At the HSE06 ΔSCF level, a Si atom (bonded to 4 O at 1.60 to 1.62 Å; 5.6 Å into the amorphous SiO2 from the interface) (the higher in binding energy of 2 such) in a stack of Si(001)–SiO<sub>2</sub> interface (remark: atoms' shifts narrowly missed their lab check; one small model of the interface; the frozen core made Si's shifts 12% too large in test molecules; includes this model's interface dipole) shows a Si 2p core-level shift with respect to the mean binding energy in the silicon interior of 4.11 eV. According to RPBE, N<sub>2</sub>H<sub>4</sub> on Mo(110) with one threefold-hollow O per two surface Mo atoms in a (2×1) arrangement (coverage 0.89 per nm², intact) has a shortest bond from adsorbate N to surface Mo of 2.37 Å. At the PBEsol on rescaled r2SCAN geometries level, a free-standing 0.64 nm thick (0001) film of Ru [P63/mmc] (3 atomic layers, 300 K, current along [1-100]) (remark: not checked against measurements) shows a ballistic conductance normalised to width of 13.3 G₀/nm, a ballistic electrical conductance divided by cross-section area of 1.62 ×10¹⁵ S/m², a ballistic conductance per unit area relative to bulk of 1.14 and a relative conductivity σ/σ<sub>bulk</sub> (constant-τ approximation, same τ for both) of 0.974. At the HSE06 on r2SCAN geometries level, an O atom (bonded to 1 Ga and 2 Zn; 3.21 Å from the defect) at an O vacancy (charge +2; the missing O was bonded to 4 Zn; nearest metals Zn at 2.1 Å, Zn at 2.4 Å, Zn at 2.5 Å, Zn at 2.9 Å and Ga at 3.0 Å) in a-Ga-Zn-O (cation ratio Ga:Zn = 1:2) (remark: such values missed their lab check; a learned potential made the glass; includes a lasting rearrangement of the glass) shows a C_Q (e²qQ/h) of ¹⁷O of 5.12 MHz. At the harmonic transition-state theory on RPBE//rev-vdW-DF2 level, the reaction cyclo[CH(SiI2)CHCHCHCH]* → (Cp)* + SiI2* on Ni/Si-terminated NiSi(111) shows a log10 k<sub>fwd</sub> (s⁻¹) at 200 °C of 8.0, a log10 k<sub>fwd</sub> (s⁻¹) at 300 °C of 9.1 and a log10 k<sub>fwd</sub> (s⁻¹) at 400 °C of 9.8. According to PBEsol on r2SCAN geometries, Mo migration by the vacancy mechanism in W [Im-3m] (on W's site, paired with a vacancy of W) (remark: the same calculation in r2SCAN missed its lab check on differences between solutes) has an activation energy of diffusion with equilibrium vacancies of 5.14 eV and an activation energy for diffusion with a frozen-in vacancy concentration of 1.72 eV. According to HSE06+rVV10 on r2SCAN+rVV10 geometries, isolated W atom on substrate-free single-layer h-BN with a 21.8° misorientation tilt boundary of pentagons and heptagons having homonuclear N-N bonds (remark: the same calculation in r2SCAN+rVV10 missed its lab check) has a binding energy at the global-minimum site with respect to the free atom, positive if bound of 2.63 eV and an energy relative to an adatom on the pristine sheet at its deepest site of -2.31 eV. According to DD-RSH-CAM, B on Si's site in 4H-SiC [P63mc] (on the 2b site with 4 C neighbours at a mean 1.89 Å) (remark: this charge state isn't settled) has a B–C nearest-neighbour bond length for charge +1 of 1.64 Å, a B dopant offset from the lattice site at q = +1 of 0.42 Å, a B–C nearest-neighbour bond length for charge 0 of 1.74 Å and a B dopant offset from the lattice site at q = 0 of 0.03 Å. According to PBEsol with a finer k-mesh on r2SCAN+rVV10 geometries, a shorted MIM capacitor with a wurtzite AlN(0001) dielectric and W(110) electrodes (8 cation planes thick, bcc W strained to fit the film, abrupt single-domain model, polarized from bottom to top, with one N moved from the film's outermost layer into the electrode at the bottom interface, one per 42 Å², neutral cell) (remark: not checked against measurements) has a film-to-electrode N transfer energy ΔE of 2.95 eV. According to DFT-PBEsol, carbon atoms randomly occupying nitrogen lattice sites in trigonal Ta<sub>2</sub>N [P-3m1, #164] (6.1 per 100 lattice sites, or 18% of the N sites) has a root-mean-square displacement of atoms from their ideal lattice positions of 0.01 Å and a largest principal strain against the perfect crystal at equal volume (in any cell, uncertain by up to 2 points) of 0.2 %. At the PBE0-D3(BJ)//ωB97X-D3(BJ) level, the gas-phase dissociation SnH2Et → SnHEt + H (remark: not checked against measurements) shows a BDE at 0 K of 2.02 eV. At the scalar-relativistic r2SCAN level, an isolated neutral Mo–Ta atom pair (lowest electronic state found, classical scattering by the repulsive part of the potential, Ta striking Mo at rest, by laboratory energy) (remark: not checked against measurements) shows a nuclear contribution to the stopping cross section at 289 eV of 603 eV Å², a nuclear contribution to the stopping cross section at 866 eV of 1240 eV Å², a nuclear contribution to the stopping cross section at 2886 eV of 2460 eV Å² and a nuclear contribution to the stopping cross section at 8658 eV of 4150 eV Å².